Computed values

Q: What does r²SCAN ΔSCF on r²SCAN+rVV10 geometries give for a surface O atom (bonded to H and 2 Ga, and to Zr of the adsorbate; donating an H bond to O; 1.7 Å below the adsorbate-free surface's top heavy atom) beside the adsorbed product of the step O-H* + Zr(NMe2)4 → O-Zr(NMe2)3* + HNMe2 on hydroxyl-terminated beta-Ga2O3 (010) surface carrying 5.8 OH/nm² at terminal sites and 5.8 OH/nm² at bridging sites (coverage 0.73 per nm²) (remark: its lab check passed, but had no case like this; the product may have lower forms)?
A: The O 1s core-level binding energy (CLBE, from the surface's pre-adsorption vacuum level, aligned to one measured peak) is 537.28 eV, the O 1s BE shift from the substrate signal is 1.54 eV, the O 1s CLS in the initial-state approximation, relative to the substrate peak is 1.06 eV and the final-state contribution to the O 1s core-level shift relative to the substrate peak is 0.48 eV.

Task: estimate the r²SCAN ΔSCF result for an added O atom (bonded to 4 Ti at 1.98 to 2.27 Å; 0.3 Å into the electrode from the electrode's outer plane) at interstitial O (0.3 Å into the electrode from the electrode's outer plane) in a stack of O-enriched TiN(001)/monoclinic HfO2(010)/TiN(001) heterostructure (O excess of 7.5 nm⁻²) (remark: atoms' shifts narrowly missed their lab check; one small model of the interface; includes a wider rearrangement of the stack; atoms move off their sites).
Answer: O 1s BE (vs. E_F, calibrated to one measured line) 530.37 eV

Task: estimate the RPBE ΔSCF on r²SCAN+rVV10 geometries result for an O atom (in CO; bonded to C; one of 2 alike) of the adsorbed product of the step Co(C5H5)(CO)* → Co(C5H5)* + CO* (earlier: CoCp(CO)2 dissociates at its bond to CO) on clean (111) surface of copper (coverage 1.14 per nm²) (remark: its lab check passed, but had no case like this; may be in another magnetic state; the product may have lower forms).
Answer: O 1s binding energy (referenced to the Fermi level, calibrated to one measured line) 531.34 eV

Task: estimate the HSE06 ΔSCF on r²SCAN+rVV10 geometries result for a surface O atom (bonded to 2 H and Al; donating 2 H bonds to O; 0.3 Å below the adsorbate-free surface's top heavy atom) beside intact adsorbed acetylacetone (enol) on (0001) face of alpha-phase Al2O3, hydroxylated to 5.1 terminally bound and 5.1 bridge-bonded OH per nm² (coverage 0.73 per nm²) (remark: a bond of the surface opens).
Answer: O 1s core-level binding energy (CLBE, from the surface's pre-adsorption vacuum level, aligned to one measured peak) 539.25 eV and O 1s BE shift from the substrate signal 2.76 eV

Q: What does HSE06 ΔSCF on r²SCAN+rVV10 geometries give for a surface O atom (bonded to Si, and to Al of the adsorbate; level with the adsorbate-free surface's top heavy atom) beside reacted Al(NMe2)3 (turned into C6H20AlN3 (with H2 from the slab, on O)) on (0001) surface of α-quartz (SiO2) with 9.7 geminal silanol groups per nm² (coverage 0.70 per nm²) (remark: its lab check passed, but had no case like this; other products may be lower)?
A: The O 1s core-level binding energy (CLBE, from the surface's pre-adsorption vacuum level, aligned to one measured peak) is 537.13 eV and the O 1s BE shift from the substrate signal is -0.85 eV.

Task: estimate the PBEsol ΔSCF on r²SCAN+rVV10 geometries result for an O atom (bonded to 3 Al of the surface) of reacted W(CO)6 (split into C6O5W (on Al and N) and O (on Al)) on clean AlN(10-10) slab (coverage 1.08 per nm²) (remark: its lab check passed, but had no case like this; other products may be lower).
Answer: O 1s core-level binding energy (CLBE, from the surface's pre-adsorption vacuum level, aligned to one measured peak) 536.34 eV

Task: estimate the PBEsol ΔSCF on r²SCAN+rVV10 geometries result for an O atom (in Cl2MoO; bonded to Mo, and to Si and Ti of the surface) of reacted MoOCl4 (split into Cl2Mo (on Si and Ti), O (on Si and Ti) and 2 × Cl (on Ti)) on clean C54-TiSi2(001) (coverage 0.64 per nm²) (remark: its lab check passed, but had no case like this; the thin slab distorts; the surface is metastable, as it has a lower form; other products may be lower).
Answer: O 1s binding energy (referenced to the Fermi level, calibrated to one measured line) 530.45 eV

Task: estimate the PBEsol ΔSCF on r²SCAN+rVV10 geometries result for an O atom (bonded to C and Hf; one of 2 alike) of intact adsorbed Hf(OiPr)4 on OH-terminated m-HfO2(-111) (terminal OH: 2.3 nm⁻², bridging OH: 2.3 nm⁻²) (coverage 0.57 per nm²) (remark: its lab check passed, but had no case like this).
Answer: O 1s core-level binding energy (CLBE, from the surface's pre-adsorption vacuum level, aligned to one measured peak) 535.81 eV and O 1s BE shift from the substrate signal 0.46 eV

Task: estimate the HSE06 ΔSCF result for the mean line of the regular O atoms inside the amorphous HfO2 in a stack of HfO2/SiO2 on strained Si0.5Ge0.5(001) lattice-matched in plane to Si (remark: one small model of the interface; the alloy is an ordered stand-in; includes this model's interface dipole).
Answer: O 1s line position on the binding-energy scale (Si0.5Ge0.5 VBM at zero, calibrated to one measured line) 531.11 eV

Task: estimate the HSE06 ΔSCF on r²SCAN+rVV10 geometries result for a surface O atom (bonded to Zn and 2 Ga, and to Zr of the adsorbate; 0.5 Å below the adsorbate-free surface's top heavy atom) beside the adsorbed product of the step O-H* + O-Zr(C5H5)(NMe2)2* → (O)2Zr(C5H5)(NMe2)* + HNMe2 (earlier: ZrCp(NMe2)3 binds at O-H and loses NMe2 as HNMe2) on OH-terminated amorphous InGaZnO4 (6.9 OH nm⁻²) (coverage 0.86 per nm²) (remark: its lab check passed, but had no case like this; one small patch, and a learned potential made the glass; the surface is metastable, as it has a lower form; the product may have lower forms).
Answer: O 1s core-level binding energy (CLBE, from the surface's pre-adsorption vacuum level, aligned to one measured peak) 535.60 eV and O 1s BE shift from the substrate signal 1.06 eV

Task: estimate the PBEsol ΔSCF on r²SCAN+rVV10 geometries result for an O atom (bonded to H and C, and to Y of the surface) of intact adsorbed HCOOH on Y2O3(111) (bixbyite, clean surface) (coverage 0.52 per nm²) (remark: its lab check passed, but had no case like this; at best metastable, as a reacted form is lower).
Answer: O 1s core-level binding energy (CLBE, from the surface's pre-adsorption vacuum level, aligned to one measured peak) 537.44 eV and O 1s BE shift from the substrate signal 3.39 eV

Q: What does HSE06 ΔSCF on r²SCAN+rVV10 geometries give for an O atom (bonded to O and In of the surface) of adsorbed atomic O on In2O3(111) (bixbyite, clean surface) (coverage 0.56 per nm²) (remark: a bond of the surface opens)?
A: The O 1s core-level binding energy (CLBE, from the surface's pre-adsorption vacuum level, aligned to one measured peak) is 535.68 eV and the O 1s BE shift from the substrate signal is 0.78 eV.